First-principles data

Formula	Symmetry	System	Method	Remark	Result
Pr2CI2	#164	-	rev-vdW-DF2	-	volumetric mass density 6.04 g cm⁻³; ΔE vs. competing phases 132 meV atom⁻¹
Zn2P2O7	#15	V_O	the study of a defect (r2SCAN, against HSE06's band edges)	-	defect formation energy for a midgap Fermi level, minimized over the allowed atomic chemical potentials 1.26 eV
AgTa3V2O13	#1	-	HSE06	-	calculated smallest direct gap 3.82 eV
Pd5AlSi	#123	(001) facet	RPBE	-	RPBE adsorption energy of O 0.22 eV; adsorption energy of CO calculated with the RPBE functional -1.09 eV; difference in adsorption energy (O minus CO) calculated with the RPBE functional 1.31 eV
K2ZnO2	#72	-	r2SCAN+rVV10, harmonic	-	min ω_opt(Γ) (r2SCAN, < 0 if imaginary) 61 1/cm; r2SCAN wavenumber of the highest optical mode at Γ excluding the non-analytical term 503 1/cm; lowest wavenumber of the cell-doubling phonons calculated with r2SCAN (negative if imaginary) 26 1/cm; r2SCAN most negative phonon frequency (0 if no imaginary modes) 0 1/cm; highest r2SCAN phonon frequency 514 1/cm; mean phonon wavenumber at the r²SCAN level 226 1/cm
Ag3As2O6	P63/mcm	(11-21) surface	r2SCAN	-	E_vac − EF 4.9 eV
Zn2SnGeP4	#82	-	r2SCAN	-	heat of formation -0.3 eV per atom
GeSi15	#1	-	HSE06	-	average volume per atom 20 Å3/atom
Sr2YAlO5	#74	-	r2SCAN	-	average volume per atom 15 Å3/atom
Ti12O25	C2/m	-	r2SCAN	the magnetic order is undecided	maximum on-site magnetic moment 0.52 μB; magnetic polarization J 0.03 T; lowest energy among non-FM spin configurations, referenced to FM 0.0 meV per magnetic atom
Ti3TaW2C6	#186	-	r2SCAN	-	net spin moment 0.0 Bohr magnetons per atom
Pb2HfSnO6	R3	-	HSE06	-	calculated electronic band gap 4.2 eV
Zn8Al7GeSiP7S8	#160	-	r2SCANh	-	calculated band gap in the presence of spin-orbit coupling 1.11 eV; volumetric mass density 3.31 g cm⁻³; ΔE vs. competing phases 83 meV atom⁻¹
Zr12O23	P1	(001) surface	r2SCAN	-	γ_surf 1.3 J/m²
BaMgAl4CSe6	#216	-	r2SCAN	-	bulk elastic modulus 70 GPa
LiCo3GeO8	#166	-	r2SCAN	-	G 49 GPa; modulus of elasticity 122 GPa
Ta6RhTe	Cmcm	-	PBEsol	-	net spin moment 0.0 Bohr magnetons per atom
TlVO2F2	#63	-	r2SCAN+rVV10	-	net spin moment 0.0 Bohr magnetons per atom
BaTiW29Al4Ge2B32	#65	-	r2SCAN	-	volumetric mass density 13.07 g cm⁻³; ΔE vs. competing phases 27 meV atom⁻¹; cohesive energy of the solid 7.03 eV per atom; total DOS at the Fermi energy 0.27 per eV per atom
Bi4Sb3Br21	#148	-	HSE06	-	calculated electronic band gap 3.2 eV
LiRuO2	C2/m	(20-1) surface	r2SCAN	-	γ_surf 1.3 J/m²
K4Ba8SbAs3O4	#1	-	HSE06	-	calculated electronic band gap 1.9 eV
rorisite (CaClF)	P4/nmm	(001) surface	r2SCAN	-	VBM depth below vacuum 8.4 eV
SrBiO3	#86	-	HSE06	-	calculated smallest direct gap 2.01 eV